Formula; System; Method; Remark; Result
(101)-oriented alpha-cristobalite SiO₂ with a silanol number of 4.9 OH/nm2 (all single silanols); "reaction O-SiHCl2* + H2O → O-SiCl2(OH)* + H2 (co-reactant's ligand exchange; following O-H* + SiHCl3 → O-SiHCl2* + HCl; the grafted Si is bonded to one O of the surface), slab area 1.63 nm² per cell"; r2SCAN+rVV10; -; "zero-point correction to the activation barrier (from the adsorbed state) -0.10 eV; zero-point correction to the transition-state energy (relative to the separated reactants) 0.01 eV; zero-point correction to the adsorption energy before reaction 0.11 eV; zero-point correction to the reaction energy (from the separated reactants to the separated products) -0.13 eV"
clean InAs (110) facet; neutral Al atom on In's site, periodic surface cell, 1.57 nm²; rev-vdW-DF2//r2SCAN+rVV10; r2SCAN+rVV10 missed its lab check; "segregation energy from the sixth atomic layer to the top atomic layer (negative if favourable) 0.31 eV; segregation energy from the sixth atomic layer to the second atomic layer (negative if favourable) 0.02 eV; segregation energy from the sixth atomic layer to the third atomic layer (negative if favourable) -0.01 eV; segregation energy from the sixth atomic layer to the fourth atomic layer (negative if favourable) 0.00 eV"
In-Ga-Zn oxide (amorphous, 1:3:6 metal atomic ratio); "Zn atom (bonded to 5 O; 3.74 Å from the defect) at an O vacancy (charge 0; the missing O was bonded to 1 Ga and 2 Zn; nearest metals Zn at 1.3 Å, Ga at 1.6 Å, Ga at 2.8 Å, Zn at 2.9 Å and Zn at 3.4 Å)"; HSE06 on r2SCAN geometries; "such values missed their lab check; a learned potential made the glass"; quadrupole coupling C_Q of ⁶⁷Zn 22.0 MHz
reactant complex of the gas-phase ligand exchange Mo((CH3)3CN)2Cl2 + AlH3 → MoH((CH3)3CN)2Cl + AlH2Cl; spin singlet; ωB97M-V//ωB97X-D3(BJ); not checked against measurements; enthalpy at 298 K relative to the separated reactants -119.0 kJ/mol